Computed values

Zr-doped wurtzite AlN with Zr on 12.5% of cation sites and charge-compensating vacancies on 4.17% of cation sites, no applied stress, one SQS realization with cell contents Al40Zr6N48 by DFT-PBEsol -> piezoelectrically stiffened longitudinal sound velocity along the c axis 8.95 km s⁻¹
ZrO2:Sr (Pca2₁, 3.12% cation-site substitution, 1.56% of O sites vacant for charge balance), (001) layer strained biaxially by -3%, random alloy modelled by a single Zr31SrO63 SQS, no domain walls, long axis as 1 and polarization direction as 3, fluorite taken as the nonpolar reference by DFT (LDA) (remark: not checked against measurements) -> C44 87 GPa, C55 96 GPa, C66 136 GPa
hexagonal Ru (P63/mmc), F atom adsorption on the (0001) surface, unreconstructed, B-type step (close-packed, triangular microfacet) on the vicinal (01-19) surface, mean terrace width 10.5 Å, alternating A and B steps, one F per 8.1 Å of step edge by RPBE on rescaled PBEsol geometries (remark: not checked against measurements) -> E_terrace − E_step (total energies at the most stable site of each kind, positive if the step is preferred) 0.45 eV, step energy change Δβ per unit length (F moved from terrace to step) -55 meV/Å, base-10 logarithm of the occupation of the most favourable step site relative to the most favourable terrace site (dilute Boltzmann approximation, 25 °C) 7.6, base-10 logarithm of the occupation of the most favourable step site relative to the most favourable terrace site (dilute Boltzmann approximation, 200 °C) 4.8, base-10 logarithm of the occupation of the most favourable step site relative to the most favourable terrace site (dilute Boltzmann approximation, 400 °C) 3.4
bare W(110), methanesulfonic acid adsorbed, 1.13 nm² cell by optB88-vdW//r2SCAN+rVV10 (remark: not checked against measurements; a lower, reacted state exists) -> molecular ΔE_ads (negative for binding) -1.05 eV
hydroxylated (101) surface of α-cristobalite SiO2 with 4.9 single silanol groups nm⁻², etch step (*CH2)(*O)2SiF + H(g) → (*O)2SiHF + *CH2• (H• breaking the Si-C back bond, from the Si side; CH2 in place of one of the site's O neighbours), surface area of 1.63 nm² per cell by ωB97M-V//r2SCAN+rVV10 with a CCSD(T) cluster correction (remark: this method missed its lab check on barriers; semilocal DFT tends to lower or remove radicals' barriers) -> activation energy from the adsorbed state 1.02 eV, saddle-point energy relative to the separated reactants 1.02 eV, Ea,rev 0.61 eV, overall barrier height, max(Ej − Ei) for state j after state i 1.02 eV
substitution of C5H5N for H2O in aqueous [Zn(H2O)6]²⁺ to form [Zn(C5H5N)(H2O)5]²⁺, ligand, in any protonation state: pyridine by ωB97M-V/SMD//B3LYP-D4 with no outer waters (remark: this method missed its lab check; the method's mean absolute error on like measurements is 8.1 log units) -> log K for binding at 25 °C 1.9, standard-state reaction Gibbs free energy (25 °C) -11.0 kJ mol⁻¹
unsupported c-ZrO2(111) film (P-43m, 5 cation layers), at -1.5% biaxial strain, bare, held to its symmetry by r2SCAN+rVV10 (remark: not checked against measurements; keeps its phase only while its symmetry is held) -> ⟨dM–O⟩ for μ_3-O at the positive polar surface 2.21 Å, average net atomic charge (Bader) of oxygen with 3 cation neighbors at the polarization's positive face -1.34 e, ⟨dM–O⟩ for μ_4-O at the positive polar surface 2.19 Å, average net atomic charge (Bader) of oxygen with 4 cation neighbors at the polarization's positive face -1.35 e
clean silicon (111) surface with a 2×2 array of adatoms, reaction GeH4(g) → GeH3* + H* (dissociative adsorption; GeH3 goes to the Si adatom and H to the Si rest atom) at an adatom and the nearest rest atom (bare Si and bare Si), A = 1.54 nm² per surface cell by r2SCAN+rVV10 -> transition-state interatomic distance of the Ge–Si bond made in the reaction 2.94 Å, transition-state interatomic distance of the H–Si bond made in the reaction 1.87 Å, d(Ge–H) at the TS (bond cleaved) 1.75 Å, lower bound on the imaginary vibrational wavenumber of the transition state 727 cm^-1
C2H6* → 2 CH3* on Al-terminated RuAl(100) by r2SCAN+rVV10//rev-vdW-DF2 (remark: not checked against measurements) -> reaction energy for separately adsorbed reactants and products -0.14 eV
gas-phase dissociative ionization e⁻ + AlH2(NMe2) → AlH(NMe2)⁺ + H + 2 e⁻ by B2GP-PLYP-D3(BJ)//ωB97X-D3(BJ) (remark: not checked against measurements) -> minimum energy thermochemically required for the reaction at 0 K 10.18 eV
the gas-phase reaction W(NtBu)2(OiPr)2 → W(NtBu)2(OH)(OiPr) + propene by r2SCAN-D4//PBE0-D3(BJ) (remark: not checked against measurements) -> reaction enthalpy change, ΔH_rxn (298 K) 76.6 kJ mol⁻¹
isolated system of one neutral boron atom and one neutral fluorine atom, lowest-energy electronic solution found, classical scattering integral over the repulsive part of the pair potential, energy as ECM by scalar-relativistic LDA (remark: not checked against measurements) -> transport cross section at 100 eV 1.13 Å², transport cross section at 300 eV 0.612 Å², transport cross section at 1000 eV 0.217 Å², transport cross section at 3000 eV 0.0707 Å²
monoclinic InGaZnO4 (P2/m), H-Sn pair (H_i–Sn_Ga), no cation disorder, net spin moment 1 μB in charge state +1 and 0 μB in charge state 0, charge state 0 being a metastable configuration by DD-r2SCAN (remark: one charge is never the lowest (negative U); the pair isn't bound at some charges; such values missed their lab check) -> Franck–Condon shift dFC in charge state +1, from the geometry of charge state 0 1.45 eV
heavily gallium-doped 3C-SiC (F-43m) with 1.56% carbon-site substitution (7.6×10²⁰ cm⁻³), periodic neutral impurities, r2SCAN lattice of the undoped host, spin-orbit coupling neglected by LAK on r2SCAN geometries (remark: not checked against measurements) -> ΔE on doping, lowest split VBM level (majority spin) -0.122 eV, spectral weight (SW) of the lowest-energy majority-spin level arising from VBM splitting 83 %, doping-induced shift of the second-lowest level of the split valence band edge (majority spin) 1.067 eV, majority-spin spectral weight of the second-lowest VBM sublevel 14 %
orthorhombic La3Pd4Ge4 (Immm), r²SCAN geometry, a < b < c setting by r2SCAN + SOC + Boltzmann transport with a constant mean free path (remark: not checked against measurements) -> transverse orbital magnetoresistance ratio averaged over three axes for field times mean free path of 100 T nm 2.7 %, transverse orbital magnetoresistance ratio averaged over three axes for field times mean free path of 1000 T nm 71 %, orbital Δρ/ρ (B ∥ I, three-axis average, Bℓ = 100 T nm) 0.89 %, orbital Δρ/ρ (B ∥ I, three-axis average, Bℓ = 1000 T nm) 15 %
the reaction SiBr3CH3* → SiBr3* + CH3* on Si-terminated TaSi2(10-12) by RPBE//rev-vdW-DF2 (remark: not checked against measurements) -> reaction energy for separately adsorbed reactants and products -0.11 eV
beta-Ga2O3 (C2/m), interstitial O, charge -2, Cs symmetry by HSE06 at r2SCAN's lattice -> mean O–Ga distance over 3 neighbors of the defect O atom in a 80-site cell with one k-point 2.042 Å
gaseous i-C3F7, name: heptafluoroisopropyl radical by B2GP-PLYP-D3(BJ)//ωB97X-D3(BJ) (remark: not checked against measurements) -> vertical ionization energy 10.91 eV, vertical EA 1.53 eV, VDE (anion) 3.32 eV
wurtzite ZnO with Li on 8.33% of the cation sites and B on 8.33% of the cation sites, stress-free, one quasi-random Zn40Li4B4O48 cell by DFT-r2SCAN (remark: the same calculation in r2SCAN+rVV10 missed its lab check) -> ε∞ (E ⊥ c) 3.94, ε∞ parallel to c 4.03
gas-phase reaction GeH3(NEt2) → GeH3 + NEt2 by a collision-limit estimate on CCSD(T)//PBE0-D3(BJ) (remark: not checked against measurements) -> log10(k∞,max/s⁻¹) at 200 °C -14.0, log10(k∞,max/s⁻¹) at 300 °C -8.3, log10(k∞,max/s⁻¹) at 400 °C -4.4
rutile-phase TiO2, (110) film strained 50% of the way to the lattice of IrO2, space group Cmm2, the ideal rutile cell's axes a ≤ b by DFT-PBEsol (remark: not checked against measurements; undoped rutile TiO2 comes out much too soft) -> mean Ti polar displacement along the a axis 0.000 Å, average polar displacement of Ti along b 0.000 Å, avg. Ti polar shift ∥ c 0.143 Å
gas-phase reaction GaH3(OH2) → GaH3 + H2O by a collision-limit estimate on r2SCAN-D4//PBE0-D3(BJ) (remark: not checked against measurements) -> log10(k∞,max/s⁻¹) at 200 °C 9.9, log10(k∞,max/s⁻¹) at 300 °C 10.8, log10(k∞,max/s⁻¹) at 400 °C 11.5
surface reaction CH2C(CH)OH_ads → CHC(CH)OH_ads + H_ads on single-crystal Ni(111) by rev-vdW-DF2 (remark: this method missed its lab check) -> forward activation barrier from the adsorbed reactant 0.48 eV
Si22C22O33H66 model of organosilicate glass (SiCOH) with a methyl-to-silicon ratio of 1, reaction Si-CH3 + NH3 → Si-NH2 + CH4 of one molecule with one Si-CH3 bond, one bond chosen for product stability, 1.84 Å long, coordination 3 O + 1 C at the attacked Si and 3 H + 1 Si at the leaving C, angles to the bond at that C 110°, 112°, 112° by r2SCAN+rVV10 (remark: this method missed its lab check on reaction energies; the glass is a bond-switching model) -> reaction free energy ΔG (T = 25 °C, p = 1 bar for each gas, byproduct desorbed into the gas) -0.77 eV, reaction free energy ΔG (T = 400 °C, p = 1 bar for each gas, byproduct desorbed into the gas) -0.73 eV, reaction free energy ΔG (T = 900 °C, p = 1 bar for each gas, byproduct desorbed into the gas) -0.67 eV
C6* ring-to-chain transformation on the Si-terminated (110) surface of Mo3Si, chain-C6: a chain of bare carbon atoms, ring-C6: a ring of bare carbon atoms by rev-vdW-DF2 (remark: not checked against measurements) -> reaction energy for separately adsorbed reactants and products -0.98 eV
β-phase Ga2O3 (C2/m) at a doping level of 3.2×10²¹ cm⁻³ (W substituting for 8.33% of the Ga atoms), ordered array of neutral impurities, 6 nearest-neighbor O, pure host's r2SCAN lattice, local symmetry Cs, spin-orbit coupling neglected by LAK on r2SCAN geometries (remark: not checked against measurements) -> VBM shift upon doping, with host-core alignment -0.086 eV, Bloch character retained by the valence band edge 96 %, fraction of the valence band edge state on tungsten 0.2 %, minority-minus-majority spin splitting of the valence band maximum (VBM) 0.042 eV
Ta-doped m-HfO2 (space group P21/c), 12.5% Ta and 3.12% charge-compensating vacancies on the cation sites, no applied stress, one SQS realization with cell contents Hf27Ta4O64 by DFT-HSE06 (remark: not checked against measurements) -> shortest axis of the pseudocubic unit cell 5.112 Å, pseudocubic lattice parameter bpc, with apc ≤ bpc ≤ cpc 5.162 Å, longest edge of the pseudocubic cell 5.283 Å
gas-phase dissociative electron attachment e⁻ + B(OEt) → B⁻ + OEt by PBE0-D3(BJ)//ωB97X-D3(BJ) (remark: not checked against measurements; a structure keeps a stray imaginary mode) -> minimum energy thermochemically required for the reaction at 0 K 5.62 eV
Mg_Al complexed with Hf_Al at the (21-30) wall between 180° domains in wurtzite-structured AlN, IDB* wall with one kink per 2.5 unit cells, moving by kink propagation, q = 0, defect sites (0.333, 0.667, 0) and (-0.667, -0.333, 0) in the non-polar parent cell, wall area per defect 82 Å² by r2SCAN+rVV10 -> minimum bond length at Mg in the minimum-energy configuration at the domain wall 1.97 Å, net atomic charge of Mg from Bader analysis, most stable site at the DW 1.69 e, minimum bond length at Hf in the minimum-energy configuration at the domain wall 1.96 Å, net atomic charge of Hf from Bader analysis, most stable site at the DW 2.32 e, minimum Mg bond length in the lower-energy domain 1.99 Å, net Bader charge of Mg in the lower-energy domain 1.69 e
Si0.5Ge0.5(100)-(2×1) slab whose dimer atoms each carry one H, C atom (in C5H9N2, which has no bond to the surface; bonded to H, C and N; one of 2 alike) of reacted 1,3-dimethylimidazol-2-ylidene (turned into C5H9N2 (with H from the slab, with no bond to the surface)), 0.82 nm⁻² coverage by r2SCAN on r2SCAN+rVV10 geometries (remark: one random arrangement of the alloy; other products may be lower) -> net Bader charge of the carbon atom in the ground state 0.46 e, QTAIM charge of C in the presence of the core hole, including the hole's charge -0.81 e, number of electrons gained by the adsorbate on core-hole formation from Bader analysis, which overestimates the charge transfer 0.37
CaZrO3 with the perovskite structure, (001) thin film, +3% in-plane biaxial strain, Cc symmetry by DD-PBE0 on r2SCAN+rVV10 geometries (remark: not checked against measurements) -> calculated bandgap energy 6.41 eV
gas-phase reaction Rh(allyl)(CO)2 → Rh(allyl)(CO) + CO by PBE0-D3(BJ) -> Rh-C bond length to the leaving ligand in the reactant 1.874 Å, Wiberg-Mayer bond order to the leaving group (total) 0.93, relaxed stretching force constant of the bond being broken 288 N/m, sum of Bader atomic charges over the leaving ligand in the reactant -0.13 e, unrelaxed electronic dissociation energy 219 kJ mol⁻¹